Calculated properties

r2SCAN meta-GGA predicts that a neutral Si vacancy (site 2 of 3) in Zn4Si3GeN8 [P1] (32-atom cell) (remark: doubtful) has a largest single-site spin moment (m_max) of 0.570 Bohr magnetons.
DFT (PBE) predicts that Mn1 Na5 O4 [Pmn2_1] has a largest single-site spin moment (m_max) of 2.954 Bohr magnetons.